DFT results

crystal  space group  system  method  calculated minimum direct band gap [eV]
GeSi2O6  C222  +1.2% biaxial strain in the (100) plane  PBE0@PBE  7.258
Cs2ScTlCl6  Fm-3m  -  GGA-PBEsol  3.281